First-principles data

compound  space group  case  functional  maximum change in position of a host atom [angstrom]
RuRhAl12  Amm2  neutral N interstitial, 28-atom cell  DFT-PBEsol  0.163